Calculated properties

[DFT (PBEsol)] LaSbO4 (I41/a, No. 88): hole eff. mass (directional harmonic avg.) = 3.699 m₀, modulus of rigidity (Hill average) = 29.86 GPa, isotropic Young's modulus in the Voigt–Reuss–Hill (VRH) scheme = 82.80 GPa, elastic tensor component C11 = 197.9 GPa, elastic tensor component C12 = 119.7 GPa
[PBEsol+D3(BJ)] GaB2N2P (I-4m2, No. 119): hole eff. mass (directional harmonic avg.) = 0.338 m₀
[DFT (r2SCAN)] InAl3P3Sb (Amm2) (remark: doubtful: the gap is so narrow that the bands may be inverted): hole eff. mass (directional harmonic avg.) = 0.227 m₀
[DFT (r2SCAN)] Be2ZnHgSe4 (I-4): hole eff. mass (directional harmonic avg.) = 0.330 m₀
[DFT-LDA] TiRhAs (F-43m, No. 216): hole eff. mass (directional harmonic avg.) = 0.586 m₀
[DFT (PBEsol)] CsScGeBr6 (P312, No. 149) (remark: doubtful): hole eff. mass (directional harmonic avg.) = 5.819 m₀
[r²SCAN+D3(BJ)] InAlS3 (R3m, No. 160) (remark: doubtful: two programs disagree under rev-vdW-DF2): hole eff. mass (directional harmonic avg.) = 0.839 m₀
[DFT (PBEsol)] GaAl2P2Sb (I-4m2, No. 119) (remark: doubtful): hole eff. mass (directional harmonic avg.) = 0.224 m₀
[DFT-LDA] Na2HgCl2Br2 (C2, No. 5) (remark: doubtful): hole eff. mass (directional harmonic avg.) = 1.012 m₀
[DFT (r2SCAN)] Li2CdSnTe3Se (Cm, No. 8): hole eff. mass (directional harmonic avg.) = 0.414 m₀, largest normal-mode wavenumber at the simulation cell's Brillouin-zone center = 345.8 cm-1, formation energy referenced to the I-42m phases of Li2CdSnTe4 and Li2CdSnSe4 = 4.670 meV per atom
[mTASK] CaMg2NSb (P4/mmm): hole eff. mass (directional harmonic avg.) = 0.215 m₀, median optical transition energy E_med = 4.924 eV
[DFT (PBEsol)] BaMg2As2O8 (R-3, No. 148): hole eff. mass (directional harmonic avg.) = 1.832 m₀, modulus of rigidity (Hill average) = 43.76 GPa, isotropic Young's modulus in the Voigt–Reuss–Hill (VRH) scheme = 106.2 GPa, elastic tensor component C11 = 179.6 GPa, elastic tensor component C12 = 60.47 GPa
[MVS] Li2TlAsO4 (I-42m, No. 121): hole eff. mass (directional harmonic avg.) = 1.166 m₀
[PBEsol+SOC] MgCd2STe2 (P3m1, No. 156): hole eff. mass (directional harmonic avg.) = 0.154 m₀, modulus of rigidity (Hill average) = 14.49 GPa, isotropic Young's modulus in the Voigt–Reuss–Hill (VRH) scheme = 39.09 GPa, elastic tensor component C11 = 66.99 GPa, elastic tensor component C12 = 33.10 GPa
[DFT (r2SCAN)] MgYNO (Pmc21) (remark: doubtful): hole eff. mass (directional harmonic avg.) = 0.567 m₀
[HLE17] ordered ZnS0.8Se0.2 (I-4, No. 82): hole eff. mass (directional harmonic avg.) = 0.482 m₀
[r²SCAN+D3(BJ)] Tl3Ga3SSe5 (Cm, No. 8): hole eff. mass (directional harmonic avg.) = 0.191 m₀
[WC] YSc3In2N6 (P2/m, No. 10): hole eff. mass (directional harmonic avg.) = 0.349 m₀
[TASK] Mg2Ga2O5 (R3m, No. 160) (remark: doubtful): hole eff. mass (directional harmonic avg.) = 1.934 m₀
[DFT-LDA] CaC4Se4 (I41/amd) (remark: doubtful): hole eff. mass (directional harmonic avg.) = 1.275 m₀
[DFT (PBEsol)] AlSc2In3N6 (P3m1, No. 156) (remark: doubtful): hole eff. mass (directional harmonic avg.) = 0.558 m₀
[DFT (r2SCAN)] PbCd5Se6 (R3, No. 146): hole eff. mass (directional harmonic avg.) = 1.049 m₀
[DFT-LDA] CdBe2S2Se (C222, No. 21) (remark: doubtful): hole eff. mass (directional harmonic avg.) = 0.451 m₀
[SOGGA] YInSe2 (R-3m, No. 166) (remark: doubtful: the gap is so narrow that the bands may be inverted): hole eff. mass (directional harmonic avg.) = 0.176 m₀
[r²SCAN+D3(BJ)] Mg6Te5S (Pm): hole eff. mass (directional harmonic avg.) = 0.567 m₀
[hybrid DFT (HSE06)] Al2Se5 (I4/m, No. 87): hole eff. mass (directional harmonic avg.) = 0.678 m₀, largest normal-mode wavenumber at the simulation cell's Brillouin-zone center = 419.7 cm-1
[MS0] Mg5SeS2Te2 (Imm2): hole eff. mass (directional harmonic avg.) = 0.585 m₀, formation energy referenced to the Imm2 phases of Mg5Se3Te2 and Mg5S3Te2 = 1.022 meV per atom
[r²SCAN+D4] MgHg2Zn3Se6 (P3m1, No. 156): hole eff. mass (directional harmonic avg.) = 0.284 m₀
[vdW-DF3-opt1] ordered RbCaP0.5As0.5 (P4mm, No. 99): hole eff. mass (directional harmonic avg.) = 1.025 m₀
[PBEsol+SOC] Rb2Na2HgAs2 (R-3m, No. 166): hole eff. mass (directional harmonic avg.) = 0.971 m₀, modulus of rigidity (Hill average) = 3.65 GPa, isotropic Young's modulus in the Voigt–Reuss–Hill (VRH) scheme = 10.21 GPa, elastic tensor component C11 = 26.13 GPa, elastic tensor component C12 = 9.04 GPa
[r²SCAN+D4] ordered GaP0.6Sb0.4 (I-4m2, No. 119): hole eff. mass (directional harmonic avg.) = 0.165 m₀
[HLE17] Sr4O3F2 (C2/m) (remark: doubtful): hole eff. mass (directional harmonic avg.) = 2.660 m₀